Simulation summary

Rb3NaU3S8 (R-3m); r2SCAN+rVV10; electron mass (in the ab plane) 2.9 m_e
ZrVAs (P21/m); r2SCAN; electrons per atom (filled shells, As 4p) 3.7; band centre from the Fermi level (filled shells, As 4p) -4.60 eV